Computed values

Task: estimate the r2SCAN+rVV10 result for germanium arsenide (space group C2/m, #12).
Answer: area-normalized exfoliation energy 19.3 meV/Å², layer exfoliation energy (ΔE_exf) 67 meV/atom, monolayer ionization energy 5.51 eV and 1L electron affinity 3.68 eV

Q: What does r2SCAN+rVV10 with HSE06 band edges give for the Cu self-interstitial (Cuᵢ) in copper aluminum ditelluride (space group I-42d, #122)?
A: The no. of unpaired electrons for defect charge +1 is 0.00, the no. of unpaired electrons for defect charge 0 is 1 and the no. of unpaired electrons for defect charge -1 is 0.00.

Q: What does r²SCAN give for the Ba₃Rh(CN)₃ (0001) surface (space group P6₃/m, #176) (outermost layer Ba3Rh(CN)3, subsurface Ba3Rh(CN)3)?
A: The work function Φ is 2.00 eV.

Q: What does r²SCAN give for the BaZnMo₂O₈ (01-12) surface (space group P-3m1, #164) (outermost layer 2 O, subsurface O)?
A: The calculated energy gap at the surface is 4.17 eV.

Q: What does r2SCAN with HSE06 band edges give for Ca on the Cs site (CaCs) in cubic perovskite cesium calcium fluoride (space group Pm-3m, #221)?
A: The emission FWHM at 300 K for hole capture in charge state 0 is 0.77 eV.

Q: What does HSE06 give for the LaMnTeO₆ (001) surface (space group C2/c, #15) (outermost layer a half layer of La, subsurface O, from the bulk band edges)?
A: The electron affinity χ is 1.17 eV.

Q: What does r2SCAN+rVV10 with HSE06 band edges give for Mg on the Sc site (MgSc) in CuScSb₂S₅ (space group Cmc2₁, #36) (remark: further charges may be stable)?
A: The charge-state transition level (0/−) referenced to the VBM is 0.06 eV and the charge-state transition level (0/−) under the CBM is 1.51 eV.

Task: estimate the HSE06 result for the Zr-Sr pair (ZrHf–SrHf) in ferroelectric orthorhombic hafnium oxide (remark: the host may rearrange around Sr_Hf–Zr_Hf(+2); the host may rearrange around Sr_Hf(+2)).
Answer: binding energy for Sr_{Hf} (q = +2) + Zr_{Hf} (q = 0) -> (Sr_{Hf}-Zr_{Hf}) (q = +2) (positive if bound) 0.02 eV

Task: estimate the r²SCAN result for the Ca₁₂Zn₅In (011) surface (space group Immm, #71) (outermost layer a half layer of In, subsurface Ca).
Answer: E_surf 0.68 J/m²

Task: estimate the r²SCAN result for the (100) surface of Ba4Hf3TiO12 (space group Amm2) (ending in HfO2 over BaO, HfO2, BaO and HfO2, from the bulk band edges).
Answer: VBM depth below vacuum 5.87 eV

Q: What does r²SCAN give for the vacancy-Mn pair (VN–MnGa) in wurtzite gallium nitride?
A: The charge-state transition level (3+/2+) referenced to the VBM is -0.14 eV, the charge-state transition level (2+/+) referenced to the VBM is 0.15 eV, the charge-state transition level (+/0) referenced to the VBM is 0.60 eV and the charge-state transition level (0/−) referenced to the VBM is 2.31 eV.

Task: estimate the HSE06 result for MnGeO₂ (space group P2₁, #4).
Answer: calculated monolayer energy gap 2.94 eV

Task: estimate the HSE06 result for C on O's site in xenotime YPO4 (space group I41/amd) (remark: further charges may be stable).
Answer: charge-state transition level (−/2−) referenced to the VBM 5.23 eV and charge-state transition level (−/2−) under the CBM 2.60 eV

Task: estimate the r²SCAN result for a random alloy of Al0.754Ga0.246P (space group F-43m).
Answer: volume per atom 20.5 Å³ per atom

Task: estimate the r²SCAN result for the (001) surface of PuOF (space group P4/nmm) (ending in F over Pu).
Answer: on-site magnetic moment μ of the outermost Pu atoms 4.30 μB

Q: What does HSE06 give for Ta on the In site (TaIn) in barium indium tantalate (space group Fm-3m, #225)?
A: The charge-state transition level (−/2−) referenced to the VBM is 5.53 eV, the charge-state transition level (−/2−) under the CBM is 0.35 eV, the charge-state transition level (2−/3−) referenced to the VBM is 5.58 eV, the charge-state transition level (2−/3−) under the CBM is 0.30 eV, the charge-state transition level (3−/4−) referenced to the VBM is 5.65 eV and the charge-state transition level (3−/4−) under the CBM is 0.23 eV.

Q: What does r2SCAN with HSE06 band edges give for Mg vacancy in MgBeSi2P4 (space group I-4) (remark: further charges may be stable)?
A: The no. of unpaired electrons for defect charge +4 is 0.00, the no. of unpaired electrons for defect charge +3 is 1, the no. of unpaired electrons for defect charge +2 is 0.00, the no. of unpaired electrons for defect charge -1 is 1 and the no. of unpaired electrons for defect charge -2 is 0.00.

Q: What does r2SCAN with HSE06 band edges give for the Hg self-interstitial (Hgᵢ) in ordered Mg₀.₇₅Hg₀.₂₅O (space group Cmmm, #65) (remark: further charges may be stable)?
A: The no. of unpaired electrons for defect charge +2 is 0.00 and the no. of unpaired electrons for defect charge +1 is 1.

Task: estimate the r2SCAN+rVV10 with HSE06 band edges result for the O interstitial (Oᵢ) in zinc-blende indium phosphide (under the most favorable growth conditions for the defect) (remark: further charges may be stable).
Answer: formation energy at the VBM for charge state 0 1.81 eV and formation energy at the VBM for charge state -2 4.97 eV

Task: estimate the r²SCAN result for the KTi₂H₂F₁₁ (001) surface (space group P-1, #2) (outermost layer F, subsurface K).
Answer: vertical relaxation of surface fluorine (negative towards the centre of the slab) -0.16 Å

Task: estimate the r2SCAN with HSE06 band edges result for Se on the Te site (SeTe) in RhGeTe (space group Pbca, #61) (under the most favorable growth conditions for the defect).
Answer: formation energy at the VBM for charge state 0 0.15 eV

Q: What does r2SCAN+rVV10 with HSE06 band edges give for the H interstitial (Hᵢ) in Mg₂HgCdSe₄ (space group I-42m, #121) (under the most favorable growth conditions for the defect)?
A: The formation energy at the VBM for charge state +1 is 0.25 eV and the formation energy at the VBM for charge state -1 is 3.69 eV.

Task: estimate the HSE06 result for the AgCuGa₂O₄ (10-10) surface (space group P-6m2, #187) (outermost layer AgO₂, subsurface 2 Ga, from the bulk band edges).
Answer: VBM depth below vacuum 5.63 eV

Task: estimate the r2SCAN+rVV10 with HSE06 band edges result for N on the O site (NO) in C₄H₁₂CaO₁₀ (space group P-1, #2) (2i site at (0.18, 0.52, 0.41), in equilibrium with the host's decomposition products) (remark: further charges may be stable).
Answer: formation energy at the VBM for charge state +1 0.85 eV, formation energy at the VBM for charge state 0 3.29 eV and formation energy at the VBM for charge state -1 5.71 eV

Task: estimate the r²SCAN result for the YCuSi (10-10) surface (space group P6₃/mmc, #194) (outermost layer a half layer of Y, subsurface CuSi).
Answer: E_surf 1.95 J/m²

Q: What does r²SCAN give for the neutral O vacancy (VO) in Ba₃Sc₂O₆ (space group I4/mmm, #139) (8g site at (0, 0.5, 0.09), under O-rich conditions)?
A: The E_form is 6.11 eV.

Q: What does r²SCAN give for the ZnBe₃Se₄ (110) surface (space group P-43m, #215) (outermost layer Se, subsurface 2 Be, from the bulk band edges)?
A: The VBM depth below vacuum is 6.15 eV.

Q: What does r2SCAN+rVV10 with HSE06 band edges give for F on the Te site (FTe) in ordered Mg₀.₇₅Cd₀.₂₅Te (space group P-4m2, #115) (2g (0, 0.5, 0.63), in the defect's most favourable growth limit)?
A: The formation energy (E_F = E_g/2) is 1.59 eV.

Task: estimate the r2SCAN with HSE06 band edges result for Cr on Cu's site in Cu3PSe4 (space group Pmn21) (site 2a at 0 0.15 0).
Answer: no. of unpaired electrons for defect charge 0 5

Q: What does r²SCAN give for the Ru₂Ge₃ (110) surface (space group Pbcn, #60) (outermost layer Ge, subsurface Ge and Ge, from the bulk band edges)?
A: The electron affinity χ is 3.99 eV.

Task: estimate the r²SCAN result for the Cr₃GaN (100) surface (space group P-4m2, #115) (outermost layer Cr₂N, subsurface CrGa).
Answer: work function Φ 3.92 eV

Q: What does r²SCAN give for the (110) surface of ZnSe2O5 (space group C2/c) (ending in Se over O)?
A: The E_surf is 0.28 J/m².